Computed values

(2×2)-O/Ru(0001) (0.25 ML, hcp hollow), surface Ru atom (bonded to 9 Ru, and to O of the adsorbate; 1.2 Å below the adsorbate-free surface's top heavy atom) beside intact adsorbed acetylacetone (enol), coverage 0.99 per nm² | RPBE ΔSCF on r2SCAN+rVV10 geometries (remark: its lab check passed, but had no case like this) | Ru 3d5/2 core-electron binding energy (CEBE) from EF on a scale anchored to one measured line 279.73 eV | Ru 3d5/2 core-level shift with respect to the substrate line -0.26 eV